DFT results

reaction Al(Me-amd)(CH3)2* → Al(CH3)2* + Me-amd* on Ni(111), Me-amd: N,N'-dimethylacetamidinate
functional: RPBE//rev-vdW-DF2
apparent activation energy relative to the gas-phase reactant: 0.80 eV

zinc-blende SiGe, V<sub>Ge</sub>-V<sub>Si</sub> associate, an ordered alloy, charge +1, spin 1/2, about Cs symmetry, nucleus: Si with 4 Ge at 2.39 to 2.43 Å, 3.92 Å from the atom with the most spin, mean of 2 alike
functional: DD-PBE0 on HSE06 geometries
Voronoi spin population of the atom: 0.011 electrons

Ta in Im-3m, isotropic in-plane tensile strain, (100) orientation, out-of-plane lattice spacing optimized
functional: r2SCAN
stored elastic energy when biaxially strained by 0.8%: 1.6 meV/atom
stored elastic energy when biaxially strained by 2%: 10.0 meV/atom
stored elastic energy when biaxially strained by 3%: 21.6 meV/atom
stored elastic energy when biaxially strained by 3.5%: 28.6 meV/atom
stored elastic energy when biaxially strained by 3.8%: 32.2 meV/atom
stored elastic energy when biaxially strained by 4%: 35.7 meV/atom

amorphous In-Ga-Zn-O (In:Ga:Zn = 1:3:2), Zn atom (bonded to 4 O; 2.61 Å from the defect) at interstitial H (charge -1; as a hydroxyl; nearest metals Ga at 2.4 Å, Zn at 2.6 Å, In at 3.0 Å, Ga at 3.1 Å and Zn at 3.3 Å)
functional: LAK on r2SCAN geometries
remark: such values missed their lab check; a learned potential made the glass; metals trap two of the electrons, and in HSE06 such forms are almost never as stable as charge +1; includes a lasting rearrangement of the glass
zinc-67 quadrupolar coupling C_Q: 15.0 MHz

amorphous In-Ga-Zn-O (In:Ga:Zn = 4:2:3), O atom (bonded to 4 In; 3.96 Å from the defect) at interstitial H (charge -1; as a hydroxyl; nearest metals Zn at 2.4 Å, Zn at 2.4 Å, Ga at 2.5 Å, Zn at 2.6 Å and Ga at 2.8 Å)
functional: HSE06 on r2SCAN geometries
remark: such values missed their lab check; a learned potential made the glass; it may ionize in a larger cell; metals trap two of the electrons, and in HSE06 such forms are almost never as stable as charge +1
¹⁷O quadrupole coupling constant (C_Q): 2.91 MHz

bare Mo(110), reaction Ru(tmm)(CO)3 → C7H5O3Ru* + H* (by C-H scission; Ru(tmm)(CO)3 = tricarbonyl(trimethylenemethane)ruthenium) at a full inhibitor layer of pyridine (bound by pyridine → C5H4N* + ½ H2; 4.6 per nm²), less one molecule per cell,, 1.54 nm² cell, gas at 10 Pa
functional: transition-state theory on rev-vdW-DF2//r2SCAN+rVV10
remark: not checked against measurements; assumes that the H is carried off; the inhibitors move aside, over an unknown barrier; with estimated vibrations
log10 of the net rate per site in s⁻¹ at 150 °C, ignoring competing reactions: -9.0
log10 of the net rate per site in s⁻¹ at 250 °C, ignoring competing reactions: -7.9
log10 of the net rate per site in s⁻¹ at 350 °C, ignoring competing reactions: -7.1

Cu<sub>2</sub>O(100) with 5.6×10¹⁴ cm⁻² bridging OH (copper native oxide model), reaction [C2H3O2]* + Ru(EtCp)2 → EtCp* + [C2H3O2]Ru(EtCp)* (Ru(EtCp)2 = bis(ethylcyclopentadienyl)ruthenium) at a full inhibitor layer of acetic acid (bound by AcOH + OH* → C2H3O2* + H2O; 5.6 per nm²), less one molecule per cell,, surface cell area 1.43 nm²
functional: optB88-vdW//r2SCAN+rVV10
remark: not checked against measurements
ΔE, separated reactants → adsorbed products: 2.04 eV

OH-terminated a-MoO<sub>3</sub> (4.1 OH/nm²) as a model for molybdenum native oxide, reaction [C2H5O]* + Hf(NMe2)4 → NMe2* + [C2H5O]Hf(NMe2)3 (Hf(NMe2)4 = tetrakis(dimethylamido)hafnium) at a full inhibitor layer of ethanol (bound by EtOH + OH* → C2H5O* + H2O; 3.4 per nm²), less one molecule per cell,, in-plane cell area 1.46 nm², pressure of the gas 10 Pa
functional: transition-state theory on r2SCAN+rVV10
remark: not checked against measurements; a higher saddle may lie on the way; a structure isn't fully relaxed; from a constrained structure, not a true saddle; one patch of a glass that a learned potential made; with estimated vibrations
log10 of the frequency factor for reaction of the adsorbed molecule in s⁻¹ at 250 °C: 13.1
log10 k<sub>fwd</sub> (k<sub>fwd</sub> in s⁻¹, adsorbed reactant) at 250 °C: 7.7

OH-terminated α-cristobalite SiO<sub>2</sub>(101) bearing 4.9 single Si–OH groups per square nanometer, C atom (in a molecule with no bond to the surface; bonded to H and 2 C; one of 5 alike) of intact adsorbed PhSH, coverage 0.61 × 10¹⁴ cm⁻²
functional: HSE06 ΔSCF on r2SCAN+rVV10 geometries
remark: its lab check passed, but had no case like this
C 1s binding energy (referenced to the vacuum level of the adsorbate-free surface, calibrated to one measured line): 290.22 eV

shorted HfO<sub>2</sub>-based FeCAP (Pca21 phase, (001) orientation) with NiSi<sub>2</sub>(001) electrodes terminated by silicon, 8 cation planes thick, fluorite-type NiSi2 strained to fit the film, abrupt single-domain model, polarization counted from cubic fluorite, planes counted from the interface that the polarization points away from
functional: r2SCAN+rVV10
remark: not checked against measurements; the electrode is strained by up to 6.7%; an electrode reconstructed
out-of-plane polar cation–anion displacement δ<sub>z</sub> in cation plane 2: 0.28 angstrom
out-of-plane polar cation–anion displacement δ<sub>z</sub> in cation plane 3: 0.28 angstrom
out-of-plane polar cation–anion displacement δ<sub>z</sub> in cation plane 4: 0.28 angstrom
out-of-plane polar cation–anion displacement δ<sub>z</sub> in cation plane 5: 0.28 angstrom
out-of-plane polar cation–anion displacement δ<sub>z</sub> in cation plane 6: 0.29 angstrom
out-of-plane polar cation–anion displacement δ<sub>z</sub> in cation plane 7: 0.28 angstrom

the gas-phase ion-pair formation e⁻ + GaCl2(OCH2CF3) → GaCl2⁻ + OCH2CF3⁺ (rearranged) + e⁻
functional: ωB97M-V//ωB97X-D3(BJ)
remark: not checked against measurements
E<sub>th</sub> (thermochemical, 0 K): 8.42 eV

P–Ti pair (neutral atoms, isolated), lowest potential curve found, separated-atom asymptote set to zero
functional: scalar-relativistic MP2
remark: not checked against measurements
two-body interaction energy at 1 Å separation: 69.44 eV
two-body interaction energy at 1.1 Å separation: 42.88 eV
two-body interaction energy at 1.2 Å separation: 27.03 eV
two-body interaction energy at 1.3 Å separation: 16.91 eV
two-body interaction energy at 1.4 Å separation: 10.50 eV
two-body interaction energy at 1.5 Å separation: 5.642 eV

InGaZnO<sub>4</sub> (amorphous), In atom (with a share of the trapped electrons; neighbours O at 2.08, 2.12 and 2.30 Å; nearest metal Zn at 2.50 Å; 2.98 Å from the defect) at an O vacancy holding one H (charge -1; as H on metal; the missing O was bonded to 1 In and 3 Zn; nearest metals Zn at 1.7 Å, Zn at 1.9 Å, Zn at 2.6 Å, In at 3.1 Å and Ga at 3.3 Å)
functional: r2SCAN ΔSCF
remark: not checked against measurements; a learned potential made the glass; metals trap two of the electrons, and in HSE06 such forms are almost never as stable as charge +1; without the cell's charged background, about 0.2 eV higher per unit of positive charge
In 3d XPS binding energy shift vs. the mean over In atoms in the defect-free film: -0.13 eV

wurtzite AlN in P6<sub>3</sub>mc, point defect Al<sub>N</sub>, charge +3, spin 1/2, about C1 symmetry, nucleus: N with 4 Al at 1.87 to 1.92 Å, 2.8 Å from the atom with the most spin
functional: r2SCAN on HSE06 geometries
remark: this charge is never the stable one
quadrupolar coupling constant C<sub>Q</sub> for nitrogen-14: 0.43 MHz
Voronoi spin population of the atom: 0.059 electrons

aqueous PO(OH)<sub>2</sub>-OPO(OH)<sub>2</sub> + H2O reaction (P–O cleavage, cluster model of phosphosilicate glass), adduct-free direct route in pure H₂O, 3 explicit waters in addition to the reactants
functional: ωB97M-V/SMD//B3LYP-D4
remark: this method missed its lab check
electronic energy ΔE of the prereaction complex referenced to the free reactants: -97.5 kJ/mol
electronic energy of the transition state relative to the separated reactants (P-O forms, P-O breaks and 3 H transfers): 8.3 kJ/mol
electronic energy of the post-reaction complex with respect to the separated reactants: -114.9 kJ/mol

HfO<sub>2</sub>:Ni (Pca2₁, 6.25% cation-site substitution, 3.12% of O sites vacant for charge balance), σ = 0, Hf<sub>30</sub>Ni<sub>2</sub>O<sub>62</sub> SQS (one configuration), homogeneous P reversal through P4_2/nmc
functional: r2SCAN+rVV10
remark: the tetragonal structure is distorted
transition-state cell volume normalized per cation site: 33.14 Å3
calculated E<sub>gap</sub> (at the transition state): 2.2 eV